Simulation summary

We ran HSE on Fe substituting for Ni in K2PdNiH6 in P-3m1 (1 in 6) and found that its ΔE_sub is 1.2 eV.

When rhombohedral B4PAsSb2 in R3m is calculated with GGA-PBEsol, the elastic tensor component C13 is 40.99 GPa, the elastic tensor component C33 is 303.7 GPa, the elastic tensor component C44 is 94.83 GPa, the ν_VRH is 0.169, the calculated Vickers hardness (empirical relation) is 15.84 GPa and the longitudinal acoustic velocity (polycrystalline average) is 6.997 km/s.

When a palladium substitutional on nickel in monoclinic Pt-Ni-Cu compound PtNiCu3 in C2 (1 in 7) is calculated with N12, the electronic density of states near the Fermi level (within about 0.4 eV) is 0.797 states/eV per atom.

When a rhenium substitutional on cobalt in gamma′-TiCo3 (16.7% Re) is calculated with N12, the electronic density of states near the Fermi level (within about 0.4 eV) is 1.266 states/eV per atom, the total spin moment per cell is 0.000 μB and the largest local spin magnetic moment μ_spin is 0.000 μB.

When the (10-10) surface of layered LiMoO2 in R-3m (4.0 Å film) is calculated with GGA-PBEsol, the electronic density of states near the Fermi level (within about 0.2 eV) is 0.325 states/eV per atom.

We ran HSE on trigonal CsK2At3 in P-3m1 and found that its volume per atom is 54 Å^3/atom.

We ran DFT-LDA on Ti3Pd4 in R-3 and found that its electronic density of states near the Fermi level (within about 0.4 eV) is 1.123 states/eV per atom.

We ran vdW-DF-cx on a (110)-oriented surface of tetragonal Ni-Cu compound Ni3Cu in P4/mmm (3.5 Å film) and found that its electronic density of states near the Fermi level (within about 0.2 eV) is 1.665 states/eV per atom, its spin polarization near the Fermi level is -78.25 % and its largest local spin magnetic moment μ_spin is 0.732 μB.

When a (010)-oriented surface of orthorhombic Hg3Zn2SeTe4 in Imm2 (6.6 Å film) is calculated with HSE, the valence band maximum below the vacuum level is 5.4 eV.

We ran GGA-PBEsol on a neutral Co-on-Ir antisite in IrCo2Al4 in R-3m (28-atom cell) and found that its electronic density of states near the Fermi level (within about 0.4 eV) is 0.628 states/eV per atom.

We ran PET-OMat-S (machine-learned potential) on cubic Pd-Zn compound PdZn3 in Pm-3m and found that its volume per atom is 14 Å^3/atom.

We ran HSE on a neutral phosphorus vacancy defect (site 3 of 3) in orthorhombic In7NP6 in Imm2 (28-atom cell, from the pure elements) (remark: doubtful: it includes the strain energy of another functional's geometry) and found that its E_form is 2.5 eV.

When a neutral oxygen vacancy defect (site 2 of 5) in monoclinic magnesium chromium oxide (MgCrO4) in C2/m (24-atom cell) is calculated with HSE, the computed largest gap near EF is 2.731 eV, the computed energy separation between the highest filled and lowest empty states is 2.731 eV, the total spin moment per cell is 2 μB and the largest local spin magnetic moment μ_spin is 1.548 μB.

We ran HSE on a (11-20)-oriented surface of rhombohedral GaAl2B2As5 in R3m (7.5 Å film) and found that its EA is 4.1 eV.

When a lithium substitutional on lead (site 3 of 4) in monoclinic Pb8Se5Te3 in P2/m (1 in 16) is calculated with GGA-PBEsol, the unit cell dimension a is 7.548 Å, the cell parameter along the b axis is 4.361 Å, the unit-cell edge length c is 14.56 Å, the average distance from the impurity site to the 6 nearest atoms is 2.989 Å and the change in average atomic volume is -2.312 %.

When tetragonal hafnium tungsten oxide (HfWO4) in I4_1md is calculated with MS-PBEl (remark: doubtful: it includes the strain energy of another functional's geometry), the enthalpy of formation is -2.4 eV/atom.

When a (11-20)-oriented surface of trigonal Y-Sc-Pd-Ga compound YScPd2Ga2 in P-3m1 (8.8 Å film) is calculated with vdW-DF3-opt1, the computed band gap is 0.0 eV.

We ran SG4 on a (100)-oriented surface of orthorhombic Sb4SeTe5 in Imm2 (8.7 Å film) and found that its work function φ is 4.1 eV.

When Ti8Mn2Co3Rh3 in I4/mmm is calculated with r²SCAN (remark: doubtful), the net magnetization is 0.2 μ_B/atom.

When a neutral titanium vacancy defect in tetragonal Sc-Ti-Pd compound ScTiPd2 in P4/mmm (32-atom cell, from the pure elements) is calculated with BEEF-vdW (remark: doubtful: it includes the strain energy of another functional's geometry), the E_form is 1.1 eV.

When an osmium substitutional on ruthenium in cubic barium magnesium ruthenium oxide (Ba2MgRuO6) in Fm-3m (1 in 4) is calculated with GGA-PBEsol (remark: not the ground state), the electronic density of states near the Fermi level (within about 0.4 eV) is 0.412 states/eV per atom, the spin polarization near the Fermi level is 35.42 %, the total spin moment per cell is 6.294 μB and the largest local spin magnetic moment μ_spin is 1.127 μB.

When a (11-20)-oriented surface of trigonal Sr-Ca-La compound Sr2Ca4La in P3m1 (7.8 Å film) is calculated with WC (remark: doubtful: it includes the strain energy of another functional's geometry), the surface formation energy is 0.7 J/m2.

We ran r2SCAN+SOC on the (110) surface of TiNb3 in Fm-3m (18.4 Å film) and found that its surface formation energy is 2.1 J/m2.

We ran Stillinger-Weber (force field) on rhombohedral Zn8Se4TeS3 in R3m and found that its elastic tensor component C44 is 33.13 GPa, its highest phonon frequency at q = 0 for the cell used in the calculation is 431.4 cm⁻¹, its Zn2SeTe–Zn2SeS mixing energy (R3m endmembers as reference) is 12.69 meV/atom, its ν_VRH is 0.313, its longitudinal acoustic velocity (polycrystalline average) is 4.977 km/s and its shear sound speed (polycrystalline) is 2.595 km/s.